First-principles data

crystal, symmetry, system, theory, remark, result, experimental value
SnHfS3Te, No. 156, -, PET-OMAD-S (machine-learned potential), doubtful: it includes the strain energy of another functional's geometry, formation enthalpy -0.88 eV atom⁻¹, -
Sc3In2N5, No. 71, -, r²SCAN, -, formation enthalpy -1.25 eV atom⁻¹, -
Cr6RuPd, No. 200, -, r²SCAN, -, cell volume per atom 12.3 Å³ per atom, -
Ba2TeSe2, I4/mmm, -, GGA-PBEsol, without LO-TO splitting, highest Γ-point phonon frequency 169 cm^-1, -
N (nitrogen), No. 194, -, G0W0+BSE, -, Eb (lowest direct exciton) 6.213 eV; E_opt (first bright exciton) 12.23 eV; refractive index at λ = 589 nm from the Bethe–Salpeter equation 1.290, N2 (solid): refractive index 1.22 (4 K)
HfCuF6, No. 147, -, optB88-vdW, -, theoretical bandgap 0.00 eV, -
CsK2I3, No. 164, -, HSE, -, theoretical bandgap 4.80 eV, -
FeCoGa, P63/mmc, -, GGA-PBEsol, -, net magnetization 1.05 μB per atom, -
HfZr3STe7, P3m1, at 4.5 GPa, MGGAC, -, DOS near EF (about ±0.4 eV) 0.248 states/eV per atom, -
Ir5CuAl4, No. 123, -, r²SCAN, -, cell volume per atom 13.3 Å³ per atom, -
Fe3NiSi4, No. 146, -, GAM, -, DOS near EF (about ±0.2 eV) 0.552 states/eV per atom; spin polarization ratio near the Fermi energy -63.08 %; largest on-site spin moment 0.842 μ_B, -
TaNbCo6, No. 25, -, GGA-PBEsol, -, K0 226 GPa, -
LaFeO3 (lanthanum ferrite), No. 167, spins 90° spiral, r²SCAN, doubtful, energy relative to the FM-initialized state -174.5 meV per Fe atom, -
Sc2FeAl4Sn2, No. 139, -, SevenNet-l3i5 (machine-learned potential), -, formation enthalpy -0.48 eV atom⁻¹, -
HfTaF6, Fm-3m, -, r²SCAN, "doubtful: a missing or small moment may come from starting with too little spin, or none", DOS near EF (about ±0.2 eV) 1.116 states/eV per atom, -
NpSn3, P4/mmm, "+1.5% biaxial strain in the (100) plane, other dimensions held", HSE, -, DOS near EF (about ±0.4 eV) 0.433 states/eV per atom; largest on-site spin moment 3.851 μ_B, unstrained NpSn3 (Pm-3m): ordered moment 0.28 μB (for Np)